Calculated properties

Formula, Case, Theory, Remark, Zirconium 3d5/2 ionisation energy referred to the adsorbate-free surface's vacuum level after calibration against a single measured line [eV]
bare monoclinic-phase ZrO2 (-111) substrate, "surface Zr atom (bonded to 6 O and 2 H, and to B of the adsorbate; 1.3 Å below the adsorbate-free surface's top heavy atom) beside reacted B2H6 (rearranged), adsorbed at a surface density of 0.75 × 10¹⁴ per cm²", HSE06 ΔSCF on r2SCAN+rVV10 geometries, "its lab check passed, but had no case like this; its calibration, in a metal, may not carry over; other products may be lower; less sure for a transition metal in a compound", 186.84